Calculations on Sr2Ba3CaN2Sb2 (Fmmm) with DFT (r2SCAN) yield an average distance between Ba and its 2 nearest neighbours of 2.743 Å.